Formula	Symmetry	System	Theory	Remark	Result
Y2LaInO	P4/mmm	-	DFT-PBEsol	-	C33 156.4 GPa; C44 37.08 GPa; intraband plasma frequency ωp (isotropic average) 3.892 eV; in-plane Drude plasma frequency 3.848 eV; unscreened plasma frequency along c 3.979 eV; mean ρ0 × λ over crystal directions 15.91 10⁻¹⁶ Ω m²
LaNiCuSi	P63mc	-	DFT-PBEsol	-	C33 136.3 GPa; C44 22.30 GPa; Poisson's ratio νH in the Hill approximation 0.339; speed of sound (longitudinal, polycrystalline) 4.730 km/s; transverse elastic wave velocity in the polycrystal 2.337 km/s; elastic-constant Debye temperature TD 300.3 K
In3AlN3Sb	P3m1	-	DFT-PBEsol	-	C33 156.0 GPa; C44 25.87 GPa; Poisson's ratio νH in the Hill approximation 0.350; speed of sound (longitudinal, polycrystalline) 4.760 km/s; transverse elastic wave velocity in the polycrystal 2.285 km/s; elastic-constant Debye temperature TD 291.4 K
La2CoGaSb	P4/mmm	-	DFT-PBEsol	-	C33 192.5 GPa; C44 35.85 GPa; Poisson's ratio νH in the Hill approximation 0.294; speed of sound (longitudinal, polycrystalline) 3.981 km/s; transverse elastic wave velocity in the polycrystal 2.149 km/s; elastic-constant Debye temperature TD 245.6 K
Sn3CGe2	I-4m2	-	DFT-HSE06	-	C33 115.9 GPa; C44 52.72 GPa; Poisson's ratio νH in the Hill approximation 0.251; empirical Vickers hardness estimate 6.498 GPa; speed of sound (longitudinal, polycrystalline) 4.665 km/s; transverse elastic wave velocity in the polycrystal 2.690 km/s
Y2MoO2	I4/mmm	-	DFT-PBEsol	not the ground state	C33 97.62 GPa; C44 29.55 GPa; largest on-site spin moment 3.232 μB; Poisson's ratio νH in the Hill approximation 0.306; speed of sound (longitudinal, polycrystalline) 4.846 km/s; transverse elastic wave velocity in the polycrystal 2.561 km/s
BaGaBi	P3m1	-	DFT (LDA)	-	C33 49.01 GPa; C44 32.63 GPa; Poisson's ratio νH in the Hill approximation 0.273; speed of sound (longitudinal, polycrystalline) 3.054 km/s; transverse elastic wave velocity in the polycrystal 1.708 km/s; elastic-constant Debye temperature TD 179.1 K
HfMoSe2Te2	P3m1	-	rVV10	-	C33 43.23 GPa; C44 14.45 GPa; Poisson's ratio νH in the Hill approximation 0.245
Ti3Ru2In3	P-62m	-	DFT-PBEsol	-	C33 236.0 GPa; C44 54.56 GPa; Poisson's ratio νH in the Hill approximation 0.307; speed of sound (longitudinal, polycrystalline) 5.201 km/s; transverse elastic wave velocity in the polycrystal 2.745 km/s; elastic-constant Debye temperature TD 353.9 K
LaYPd2Ga2	P-3m1	-	DFT-PBEsol	-	C33 80.66 GPa; C44 14.80 GPa; intraband plasma frequency ωp (isotropic average) 4.147 eV; in-plane Drude plasma frequency 4.208 eV; unscreened plasma frequency along c 4.021 eV; mean ρ0 × λ over crystal directions 13.21 10⁻¹⁶ Ω m²
Hf2WC3	P-3m1	-	DFT-PBEsol	-	C33 539.3 GPa; C44 238.3 GPa; intraband plasma frequency ωp (isotropic average) 3.757 eV; in-plane Drude plasma frequency 3.709 eV; unscreened plasma frequency along c 3.851 eV; mean ρ0 × λ over crystal directions 18.54 10⁻¹⁶ Ω m²
ScZr4	I4/m	-	DFT-PBEsol	-	C33 110.8 GPa; C44 47.92 GPa; Poisson's ratio νH in the Hill approximation 0.328; speed of sound (longitudinal, polycrystalline) 4.658 km/s; transverse elastic wave velocity in the polycrystal 2.357 km/s; elastic-constant Debye temperature TD 279.6 K
PdCd2	I4/mcm	-	DFT-PBEsol	-	C33 109.7 GPa; C44 33.97 GPa; maximum phonon frequency at Γ (simulation cell) 218.4 cm-1; intraband plasma frequency ωp (isotropic average) 5.704 eV; in-plane Drude plasma frequency 6.382 eV; unscreened plasma frequency along c 4.019 eV
V4ZnC2Sb	P-6m2	-	DFT-PBEsol	-	C33 243.1 GPa; C44 92.80 GPa; Poisson's ratio νH in the Hill approximation 0.283; speed of sound (longitudinal, polycrystalline) 6.325 km/s; transverse elastic wave velocity in the polycrystal 3.481 km/s; elastic-constant Debye temperature TD 498.6 K
SnPt2S4Se2	P3m1	-	rVV10	-	C33 34.97 GPa; C44 15.61 GPa; Poisson's ratio νH in the Hill approximation 0.260
Ag2Au2SnSb	P4mm	-	DFT-PBEsol	-	C33 139.2 GPa; C44 20.66 GPa; Poisson's ratio νH in the Hill approximation 0.396; speed of sound (longitudinal, polycrystalline) 3.356 km/s; transverse elastic wave velocity in the polycrystal 1.391 km/s; elastic-constant Debye temperature TD 172.8 K
YCo2NiB	P4/mmm	-	HISS	doubtful: a missing or small moment may come from starting with too little spin, or none	C33 379.4 GPa; C44 51.68 GPa
ScZrSnC	P-6m2	-	DFT-PBEsol	-	C33 220.9 GPa; C44 74.02 GPa; Poisson's ratio νH in the Hill approximation 0.224; speed of sound (longitudinal, polycrystalline) 5.997 km/s; transverse elastic wave velocity in the polycrystal 3.577 km/s; elastic-constant Debye temperature TD 452.8 K
hR24-tungsten triboride	-	-	DFT-PBEsol	-	C33 476.4 GPa; C44 279.1 GPa; Poisson's ratio νH in the Hill approximation 0.176; speed of sound (longitudinal, polycrystalline) 7.986 km/s; transverse elastic wave velocity in the polycrystal 5.007 km/s; elastic-constant Debye temperature TD 787.2 K
Hf5W	P4/mmm	-	DFT-HSE06	-	C33 129.7 GPa; C44 63.47 GPa; Poisson's ratio νH in the Hill approximation 0.306; speed of sound (longitudinal, polycrystalline) 3.574 km/s; transverse elastic wave velocity in the polycrystal 1.889 km/s; elastic-constant Debye temperature TD 225.9 K
Ta3AsP2	P-6m2	-	DFT-PBEsol	-	C33 423.8 GPa; C44 208.1 GPa; intraband plasma frequency ωp (isotropic average) 2.051 eV; in-plane Drude plasma frequency 1.904 eV; unscreened plasma frequency along c 2.317 eV; mean ρ0 × λ over crystal directions 53.09 10⁻¹⁶ Ω m²
LiScAlBiO6	R3	-	BEEF-vdW	-	C33 231.6 GPa; C44 65.19 GPa; maximum phonon frequency at Γ (simulation cell) 652.2 cm-1; Poisson's ratio νH in the Hill approximation 0.273; speed of sound (longitudinal, polycrystalline) 6.205 km/s; transverse elastic wave velocity in the polycrystal 3.468 km/s
rocksaline MgMoN2	-	pressurized to 6 GPa	DFT-PBEsol	-	C33 571.7 GPa; C44 197.9 GPa; Poisson's ratio νH in the Hill approximation 0.205; speed of sound (longitudinal, polycrystalline) 9.321 km/s; transverse elastic wave velocity in the polycrystal 5.675 km/s; elastic-constant Debye temperature TD 885.8 K
W4SiC2P	P-6m2	-	DFT-PBEsol	-	C33 405.5 GPa; C44 102.5 GPa; Poisson's ratio νH in the Hill approximation 0.345; speed of sound (longitudinal, polycrystalline) 5.243 km/s; transverse elastic wave velocity in the polycrystal 2.549 km/s; elastic-constant Debye temperature TD 366.6 K